With r²SCAN, we obtain for Al$_4$Au$_3$Ca$_2$Ga in P$\bar{4}$m2, #115 an avg. Bader vol. (Ca) of 14.3 Å³, an avg. Bader vol. (Au) of 35.7 Å³, an avg. Bader vol. (Ga) of 24.0 Å³ and an avg. Bader vol. (Al) of 10.1 Å³.

With r²SCAN, we obtain for tetragonal dicopper sulfide an in-plane electron effective mass m*$_{ab}$ of 0.30 m₀ and an electron effective mass m$_e$* along the c direction of 0.29 m₀.

Calculations on Au$_5$CaY$_4$ in P4/mmm, #123 with r²SCAN yield a ratio of absorption cross-section to particle volume for a small sphere suspended in water at wavelengths of 400 to 700 nm of 33 μm²/μm³ and a ratio of absorption cross-section to particle volume for a small sphere suspended in water at wavelengths of 700 to 1350 nm of 5.6 μm²/μm³.

With r2SCAN+rVV10, we obtain for La$_4$SSbTe$_2$ in P2/m, #10 a La 5d orbital occupancy per atom of 2.1, a La 4f orbital occupancy per atom of 0.2, an occupied La 4f band center relative to the Fermi level of -2.11 eV, a Sb 5s orbital occupancy per atom of 1.4, an occupied Sb 5s band center relative to the Fermi level of -9.37 eV and a Sb 5p orbital occupancy per atom of 3.6.

Calculations on Nb$_2$Si$_6$Ta in C222, #21 with r²SCAN yield a formation enthalpy of -0.51 eV per atom.

Calculations on MnCr3P6Te2O24 in P1 with r2SCAN+U yield a calculated band gap of 0.92 eV.

With r²SCAN, we obtain for Ga$_7$IrSr$_2$ in P$\bar{4}$m2, #115 a plasma energy of 4.70 eV, an rms electron group velocity at E$_F$ of 6.58 ×10⁵ m/s, a ρλ of 15.7 ×10⁻¹⁶ Ω m², a lowest plasma frequency ω$_p$ of 3.44 eV, a max. plasma freq. of 5.22 eV and a product of resistivity and electron mean free path along the most favourable axis of 13.2 ×10⁻¹⁶ Ω m².

With r²SCAN, we obtain for GeRuSiY in P2$_1$/m, #11 a formation enthalpy of -0.88 eV per atom.

Calculations on Au$_3$Ba$_4$Bi in I4/mmm, #139 with r²SCAN yield a hyperbolic bandwidth of 0.00 eV and a mean imaginary part of the interband dielectric function from 800 to 2500 nm of 12.

Calculations on Br$_5$In$_3$Sn in P2$_1$2$_1$2$_1$, #19 with r2SCAN+rVV10 yield a band gap pressure coefficient of -161 meV/GPa, a calculated change in band gap per unit volumetric strain of 3.35 eV, a calculated volume deformation potential of the minimum direct band gap of 3.45 eV and a modulus of hydrostatic compression of 20.9 GPa.

With r²SCAN, we obtain for C$_3$NO$_3$Ti$_8$ in R$\bar{3}$m, #166 a DOS at the Fermi level of 0.47 per eV per atom.

With r2SCAN+rVV10, we obtain for Rb2K3BaBr6 in C2/m a formation enthalpy of -1.91 eV per atom.